First-principles data

Calculations on hexagonal Lu5Ga3 (P6_3/mcm, No. 193) (temperature: 1200) with PET-MAD corrected by r2SCAN, by classical dynamics yield a mean α_L (300–1200 K) from MD with a DFT-corrected interatomic potential of 13.1 ppm/K.